Computed values

crystal  symmetry  system  theory  remark  result
CaGa$_{3}$LaO$_{7}$  P2$_{1}$, #4  -  r²SCAN  -  formation energy from the elements -2.67 eV per atom
Rb3GaO3  C2/m  -  r²SCAN  -  V/N 20.1 Å^3/atom
β-MoB  Cmcm  -  r²SCAN  -  r2SCAN electron-phonon resistivity at 300 K in the lowest-resistivity direction 10.56 micro-ohm cm; resistivity anisotropy ρ$_{max}$/ρ$_{min}$ (r2SCAN) 1.52; phonon-limited resistivity at 77 K from the Ziman formula (r2SCAN) 1.07 micro-ohm cm; temperature coefficient of the phonon-limited resistivity at 300 K in r2SCAN 0.425 % per K; Drude momentum relaxation time at T = 300 K calculated with r²SCAN 8.2 fs; ħω_p (r²SCAN) 6.87 eV
Co$_{3}$NiO$_{8}$  R$\bar{3}$m, #166  -  r2SCAN+U+rVV10  -  density 5.10 g/cm3; formation energy with respect to competing phases 189 meV per atom
In$_{3}$Na$_{3}$O$_{8}$Pt  C2/m, #12  -  HSE  -  computed direct band gap 3.30 eV
RhZr7O16  P1  -  r²SCAN  the magnetic order is undecided  magnetic moment per atom 0.04 μB/atom
neodymium palladium sulfide (NdPd3S4)  Pm-3n  (2 2 1) facet  r²SCAN  -  surface formation energy 0.89 J/m2
SnGe3O8  Immm  -  HSE  -  magnetic moment per atom 0.00 μB/atom
AlF$_{40}$Mg$_{8}$Sb$_{7}$  P1, #1  -  r²SCAN  -  shear modulus of elasticity 30 GPa; modulus of elasticity 75 GPa
Al$_{2}$CaO$_{4}$  P2$_{1}$/m, #11  compare: mixture  LDA against the same mixture relaxed again  -  LDA energy relative to the mixture of competing phases -65 meV per atom
α-WB  I41/amd  -  RPBE  -  DFT-RPBE adsorption energy E$_{ads}$ of H -0.406 eV
LaMg$_{2}$  P6$_{3}$/mmc, #194  H$_{i}$  r²SCAN  -  change in total magnetic moment of the cell on adding one H atom 0.00 μB